DFT results

At the SevenNet-0 (machine-learned potential) level, CsHI₂ (I4/mcm) shows an elastic constant C44 of 5.49 GPa, a Poisson's ratio (Hill average) of 0.235, a longitudinal speed of sound in a polycrystal of 2.052 km/s, a transverse speed of sound in a polycrystal of 1.207 km/s and an elastic Debye temperature of 111.3 K.

According to PET-OMAD-S (machine-learned potential), PtPd₂Tl (P4/mmm) (+1.6% biaxial strain in the (001) plane, other dimensions held) has an energy relative to the unstrained cell of 8.974 meV/atom and a mean in-plane stress, positive in tension of 5.253 GPa.